DFT results

formula; case; functional; Φ(θ = 0.7 nm⁻²) [eV]; average Bader charge per adsorbate at a coverage of 0.7 nm⁻² [e]; Φ(θ = 3.0 nm⁻²) [eV]; average Bader charge per adsorbate at a coverage of 3.0 nm⁻² [e]; Φ(θ = 5.9 nm⁻²) [eV]; average Bader charge per adsorbate at a coverage of 5.9 nm⁻² [e]
an adlayer of CO on Ru(10-15); 1.35 nm² cell; rev-vdW-DF2; 4.95; -0.82; 5.70; -0.45; 6.45; -0.26